Simulation summary

Within rev-vdW-DF2, NH₃(ads) on TiN(100) with N/Ti termination is found to have a change in zero-point energy upon adsorption of 0.09 eV, a net atoms-in-molecules (AIM) charge of the adsorbate of 0.03 e, a ΔΦ_ads at an area of 1.07 nm² per adsorbate of -0.54 eV and a highest harmonic vibrational frequency of the adsorbate of 3454 1/cm.
Within rev-vdW-DF2, atomic F adsorbed on Al/Co-terminated CoAl(110) is found to have a change in zero-point energy upon adsorption of 0.04 eV, a net atoms-in-molecules (AIM) charge of the adsorbate of -0.85 e, a ΔΦ_ads at an area of 0.91 nm² per adsorbate of 0.12 eV and a highest harmonic vibrational frequency of the adsorbate of 431 1/cm.
Within rev-vdW-DF2, Ru(dmbd)(CO)3 adsorbed on Ru(10-11) (dmbd: 2,3-dimethylbutadiene) (remark: some starts fell apart, so it may be short-lived) is found to have a change in zero-point energy upon adsorption of -0.12 eV, a net atoms-in-molecules (AIM) charge of the adsorbate of -1.19 e, a ΔΦ_ads at an area of 1.59 nm² per adsorbate of -0.48 eV and a highest harmonic vibrational frequency of the adsorbate of 3106 1/cm.
Within rev-vdW-DF2, C₆H₆ bound to the Si-terminated (210) face of TiSi (unit cell with b < c < a) is found to have a change in zero-point energy upon adsorption of 0.02 eV, a net atoms-in-molecules (AIM) charge of the adsorbate of -0.04 e, a ΔΦ_ads at an area of 0.97 nm² per adsorbate of -0.52 eV and a highest harmonic vibrational frequency of the adsorbate of 3098 1/cm.
SiHCl3 adsorbed on Mo(111) was studied in rev-vdW-DF2 (remark: some starts fell apart, so it may be short-lived), where its change in zero-point energy upon adsorption equals -0.04 eV, its net atoms-in-molecules (AIM) charge of the adsorbate equals -0.19 e, its ΔΦ_ads at an area of 1.2 nm² per adsorbate equals -0.33 eV and its highest harmonic vibrational frequency of the adsorbate equals 1941 1/cm.
cyclo[C(CH2CH3)(SiI3)CHCHCHCH] adsorbed on Si-terminated NiSi2(111) was studied in rev-vdW-DF2, where its change in zero-point energy upon adsorption equals 0.01 eV, its net atoms-in-molecules (AIM) charge of the adsorbate equals -1.10 e, its ΔΦ_ads at an area of 1.54 nm² per adsorbate equals -0.07 eV and its highest harmonic vibrational frequency of the adsorbate equals 3110 1/cm.
Within rev-vdW-DF2, SiI3OCH(CH3)2 adsorbed on Si-terminated C49-TiSi2(021) (axes a < c < b) is found to have a change in zero-point energy upon adsorption of 0 eV, a net atoms-in-molecules (AIM) charge of the adsorbate of -0.16 e, a ΔΦ_ads at an area of 1.36 nm² per adsorbate of -0.39 eV and a highest harmonic vibrational frequency of the adsorbate of 3022 1/cm.
Within rev-vdW-DF2, HCl adsorbed on Si-terminated Mo5Si3(110) is found to have a change in zero-point energy upon adsorption of 0.01 eV, a net atoms-in-molecules (AIM) charge of the adsorbate of -0.11 e, a ΔΦ_ads at an area of 1.01 nm² per adsorbate of 0.39 eV and a highest harmonic vibrational frequency of the adsorbate of 2404 1/cm.